Computed values

A phosphorus-on-nitrogen substitution complexed with a missing gallium atom in wurtzite gallium(III) nitride (#186) was studied in DFT-r2SCAN (remark: P_N–v_Ga can rearrange into a lower defect), where its binding energy Eb for P_N (q = 0) + v_Ga (q = -1) → (P_N-v_Ga) (q = -1) (positive = bound) equals 2.36 eV, its binding energy Eb for P_N (q = 0) + v_Ga (q = -2) → (P_N-v_Ga) (q = -2) (positive = bound) equals 1.93 eV and its binding energy Eb for P_N (q = 0) + v_Ga (q = -3) → (P_N-v_Ga) (q = -3) (positive = bound) equals 1.20 eV.

A cadmium-on-indium substitution complexed with a missing phosphorus atom in ZB indium(III) phosphide was studied in DFT-HSE06, where its metastable E(+/2+) - E_VBM equals 0.74 eV, its metastable E_CBM - E(+/2+) equals 0.61 eV, its metastable E(0/+) - E_VBM equals 0.31 eV and its metastable E_CBM - E(0/+) equals 1.05 eV.

The (131) surface of Ti6C5 (C2/m) (ending in Ti6C5 over Ti6C5) was studied in DFT-r2SCAN, where its E_vac − EF equals 3.95 eV.

Within r2SCAN+rVV10 with HSE06 band edges, a neodymium-on-magnesium substitution in wurtzite magnesium telluride (#186) (in the growth that favours it most) (remark: further charges may be stable) is found to have a formation energy with the Fermi level at midgap of 0.90 eV.

An aluminum-on-zirconium substitution in ZrHf7O16 (#1) was studied in DD-RSH-CAM, where its E(-/+) - E_VBM equals 1.99 eV and its E_CBM - E(-/+) equals 4.96 eV.

Within r2SCAN+rVV10 with HSE06 band edges, F on Se's site in MgZnSe2 (P3m1) (site 1b at 1/3 2/3 0.13, in the growth that favours it most) is found to have a formation energy in the +1 charge state with the Fermi level at the valence band maximum of -0.51 eV, a formation energy in the 0 charge state with the Fermi level at the valence band maximum of 2.08 eV and a formation energy in the -1 charge state with the Fermi level at the valence band maximum of 4.42 eV.

Within DFT-r2SCAN, the (221) surface of Ta4CN3 (Pm-3m) (ending in 2 Ta (out of Ta2CN) over Ta2N2) is found to have an E_vac − EF of 4.42 eV.

Within DFT-r2SCAN, a (10-11)-oriented surface of Cu5Ca (#191) (top layer a half layer of Cu, then Cu and CaCu2) is found to have a displacement of surface copper atoms away from the middle of the slab of -0.17 Å.

A boron-on-aluminum substitution complexed with a germanium-on-aluminum substitution in 2H-aluminum nitride was studied in DFT-r2SCAN, where its metastable E(0/+) - E_VBM equals 4.23 eV and its metastable E(-/0) - E_VBM equals 3.50 eV.

A (130)-oriented surface of Pd2Sb (#36) (top layer Pd, then Sb, Sb, Pd and Pd) was studied in DFT-r2SCAN, where its surface energy σ equals 0.93 J/m^2.

Within DFT-HSE06, a substitutionally disordered alloy of LuxBi1−xVO4 (x = 0.25) (#88) is found to have a calculated energy gap including spin-orbit interaction of 3.30 eV.

A (011)-oriented surface of IrEu2LiO6 (#14) (top layer 2 Li, then O) was studied in DFT-r2SCAN, where its E_vac − EF equals 3.27 eV.